Simulation summary

[HSE06] tetragonal intermetallic FePt4(110) surface (I4/m), 8.7 Å slab: net magnetization = 1.09 μB/atom
[r2SCAN+rVV10] monoclinic CsCaMnCl6 (cesium calcium manganese chloride) (C2), (100) face, 10.4 Å slab: net magnetization = 0.44 μB/atom
[AM05] Co3Cu (R-3m), (11-20) surface, 3.7 Å film: net magnetization = 1.35 μB/atom
[PBEsol+SOC] MgNi3F8 (R-3m), sheet, 1 layer: net magnetization = 0.50 μB/atom
[PBEsol] monoclinic cobalt(II) pyrovanadate(010) surface (C2/m), 12.7 Å slab: net magnetization = 0.55 μB/atom
[vdW-DF] orthorhombic Ba2VO4 (barium vanadium oxide) (Fmmm) (remark: doubtful: the result may owe much to the strain of another method's geometry): net magnetization = 0.14 μB/atom
[r2SCAN] monoclinic intermetallic Cu2Ni4Pd (Cm): net magnetization = 0.38 μB/atom
[r2SCAN] cubic intermetallic CrIr3 (Pm-3m): net magnetization = 0.35 μB/atom
[HSE06] orthorhombic intermetallic Mn5Ga6(001) surface (Immm), 5.9 Å slab: net magnetization = 1.79 μB/atom
[AM05] tetragonal intermetallic CoPtCu2(100) surface (I4/mmm), 7.3 Å slab: net magnetization = 0.54 μB/atom
[HSE06] MoRhCo2 (P3m1), (11-20) surface, 5.3 Å film: net magnetization = 1.09 μB/atom
[r2SCAN] W2MoVO8 (tungsten molybdenum vanadium oxide), film, in (010) orientation,, thickness ≈ 10 Å, indices referred to the ordered cell, S substituted for the outermost O (remark: doubtful): net magnetization = 0.01 μB/atom